Calculated properties

With rev-vdW-DF2, we obtain for CNH2 adsorbed on the Si-terminated HfSi(210) surface (b < c < a) a sum of net atomic Bader charges over the adsorbate of -1.40 e, a work function shift on adsorption at 1 adsorbate per 1.07 nm² of -0.48 eV and a highest harmonic vibrational frequency of the adsorbate of 3420 1/cm. Calculations on O3 adsorbate on a clean NiSi(010) substrate, space group Pnma (No. 62, standard setting), b shortest (intact molecule, surface coverage 0.89 nm^-2) with r2SCAN+rVV10 (remark: the thin slab distorts; the surface is metastable, as it has a lower form; at best metastable, as a reacted form is lower in r2SCAN+rVV10) yield an adsorbate charge state from Bader charge analysis (net charge, electron gain negative) of -1.72 e and a work function shift upon adsorption of 0.42 eV. With r2SCAN+rVV10, we obtain for Hf(NEtMe)4 adsorbed on β-Si3N4(0001) with 6.0 NH2 and 6.0 NH per nm² (coverage 0.67 per nm², intact) an adsorbate charge state from Bader charge analysis (net charge, electron gain negative) of 0.01 e and a change in vacuum level on adsorption of -0.10 eV. Calculations on CH3N(C)CH2(ads) on Mo(110) with rev-vdW-DF2 yield a sum of net atomic Bader charges over the adsorbate of -1.13 e, a work function shift on adsorption at 1 adsorbate per 1.12 nm² of -0.68 eV and a highest harmonic vibrational frequency of the adsorbate of 3036 1/cm.